First-principles data

| Compound | Space group | Case | Method | Remark | Result |
|---|---|---|---|---|---|
| strontium zirconium selenide | Pnma, no. 62 | (010) facet, thickness t = 7.9 Å | vdW-DF-cx | - | valence band maximum below the vacuum level 5.3 eV |
| CsCo2S2 | I4/mmm, no. 139 | (101) facet, thickness t = 7.1 Å | BLYP | - | calculated E_gap 0.0 eV |
| HfRuPdGa | I-4m2, no. 119 | (100) facet, thickness t = 4.2 Å | r2SCAN meta-GGA | - | surface energy per unit area 1.9 J m-2 |
| ordered GaSe0.75S0.25 | Pmc2_1, no. 26 | neutral gallium-site vacancy (site 2 of 4), 32-atom supercell | r2SCAN+D3(BJ) | doubtful: the moment doesn't fit the electron count, so bands are partly filled on this k-mesh | total spin moment per cell 0.766 Bohr magnetons; maximum atom-resolved spin moment 0.178 Bohr magnetons |
| In3Ga5Se6S2 | Pm, no. 6 | silicon incorporated on the gallium sublattice (site 4 of 5), 1 of 10 replaced | rVV10 | doubtful | total spin moment per cell 0.111 Bohr magnetons; maximum atom-resolved spin moment 0.019 Bohr magnetons |
| SnGe5S3Te3 | P1, no. 1 | aluminum incorporated on the germanium sublattice (site 3 of 5), 1 of 10 replaced | r2SCAN meta-GGA | doubtful: it includes the strain energy of another functional's geometry | substitutional energy -0.5 eV |
| CaPt2 | P63/mmc | (10-10) surface, 9.3 Å film | DFT (PBEsol) | - | DOS within ~0.2 eV of EF 0.754 states/eV per atom |
| V4AuCuC2 | P-6m2, no. 187 | (11-20) facet, thickness t = 5.8 Å | HSE06 hybrid DFT | - | DOS within ~0.2 eV of EF 0.503 states/eV per atom |
| InSbTe2 | R3m, no. 160 | - | PET-OMat-S (machine-learned potential) | - | second-order elastic constant C44 13.93 GPa; Poisson's ratio (Voigt–Reuss–Hill average) 0.245; longitudinal acoustic velocity (polycrystalline average) 2.350 km/s; transverse sound velocity vt of the polycrystalline aggregate 1.365 km/s; elastic Debye temperature θD 139.5 K |
| RuRhZnSn | F-43m, no. 216 | (110) facet, thickness t = 8.7 Å | r2SCAN meta-GGA | - | average nearest-neighbor distance ⟨dNN⟩ 2.635 angstrom; geometric slab thickness excluding atomic radii 6.853 angstrom; minimum interatomic distance 2.600 angstrom |
| SnH2F2 | P2_1, no. 4 | indium incorporated on the tin sublattice, 1 of 6 replaced | optPBE-vdW | - | total spin moment per cell 1 Bohr magnetons |
| Ti2MnPt2PdAl2 | P-4m2 | neutral Pt vacancy (next to 4 Al, 4 Pd and 4 Ti), 32-atom cell | DFT (PBEsol) | - | DOS within ~0.4 eV of EF 0.506 states/eV per atom |